Simulation summary

- single N-for-O substitution in an amorphous InGaZnO₄ model obtained by cooling at 270 K ps⁻¹, averaged over sites: HISS (remark: a learned potential made the glass; not checked against measurements, and a related check on crystals missed) transition level below conduction band (+1/-1) 1.29 eV, transition level above valence band (+1/-1) 2.07 eV